Formula  Symmetry  Case  Method  Remark  Result
(0 0 1)-oriented Zr$_{2}$Co$_{2}$In surface  P4/mbm, tetragonal  -  r2SCAN  -  surface energy 1.79 J m-2
Y3InN2  P63/mmc  (10-12) surface  r2SCAN  -  workfunction 2.98 eV
Ca$_{2}$CdP$_{2}$  Cmc2$_{1}$, orthorhombic  -  r2SCAN  -  ΔE$_{f}$ -1.09 eV per atom
Er$_{3}$InSe$_{2}$  Immm, orthorhombic  -  r2SCAN  -  compression modulus 72 GPa
manganocolumbite (MnNb$_{2}$O$_{6}$)  -  -  r2SCAN+U  -  compression modulus 147 GPa
(1 1 -1)-oriented Sr$_{8}$Zr$_{7}$MoO$_{24}$ surface  P-1, triclinic  -  r2SCAN  -  surface energy 1.32 J m-2
MnCrTeO6  P21212  (001) surface  r2SCAN+U+rVV10  -  valence band maximum below the vacuum level 6.88 eV
TiNbSi  Fmmm, orthorhombic  -  r2SCAN  -  shear modulus G 119 GPa; Young's modulus (Y) 291 GPa
Ti6Cr7  R-3m  -  PBEsol  -  net spin moment 0.00 μB per atom
ordered SbTe$_{0.5}$S$_{2.5}$  Cmcm, orthorhombic  scheme: MBD-FI, parts: layers  HSE06+TS (on r2SCAN+rVV10's structures, with its gain from restacking)  -  HSE06+TS exfoliation energy 21.3 meV/Å^2
(1 -1 0)-oriented Gd$_{2}$Mo$_{4}$O$_{15}$ surface  P-1, triclinic  -  PET-MAD, on structures that it relaxed and DFT didn't  on (1−10), C next to Gd, H to O  MLIP activation barrier E$_{a}$ for CH$_{4}$ dissociation from the gas phase at MLIP-optimized geometries 0.84 eV; MLIP activation barrier E$_{a}$ for dissociation of adsorbed CH$_{4}$ at MLIP-optimized geometries 1.36 eV; MLIP transition-state energy for CH$_{4}$ dissociation on MLIP-relaxed structures 0.84 eV; co-adsorption energy of neighbouring CH$_{4}$ fragments from a machine-learning interatomic potential at its own optimised geometries 0.76 eV
FeIr$_{4}$  I4/m, tetragonal  -  r2SCAN+rVV10  -  ΔE$_{f}$ -0.07 eV per atom
Bi$_{3}$InO$_{6}$  R-3, rhombohedral  -  HSE06  -  theoretical E$_{g}$^dir 3.42 eV; theoretical E$_{gap}$ with SO coupling 3.13 eV
Ba2NiIr  R3m  -  r2SCAN  the magnetic order is undecided  net spin moment 0.16 μB per atom
BaCu$_{2}$Te$_{2}$  Pnma, orthorhombic  -  r2SCAN+rVV10  -  density 6.78 g/cm^3; formation energy ΔE$_{cp}$ relative to the most competing phases 18 meV atom⁻¹; cohesive energy E$_{c}$ 3.95 eV per atom
HgZnAsBr  Pmma, orthorhombic  -  r2SCAN  -  average volume per atom 28.5 Å³/atom